Simulation summary

crystal; system; functional; remark; segregation energy at the most stable site, relative to a substitutional site in bulk WSi2 (negative = favorable segregation) [eV]
Cl substituting for W at the (211) twin boundary in C11b WSi2; one solute atom per 0.85 nm²; RPBE; "not checked against measurements; the solute relaxes over 1 Å off that site"; -2.07